formula & space group & system & functional & average volume per atom [Å3/atom] \\
\hline
In$_2$BiS & R$\bar{3}$m & - & DFT-LDA & 25.1 \\
Hf2ZrC2N & I4mm & - & GGA-PBEsol & 12.1 \\
ordered In$_{0.5}$Ga$_{0.5}$N & P$\bar{4}$m2 & at 20 GPa & GGA-PBEsol & 12.0 \\
Li$_2$NaInCl$_6$ & R3 & -2.4% isotropic strain within the (10$\bar{1}$0) plane & DFT-LDA & 20.0 \\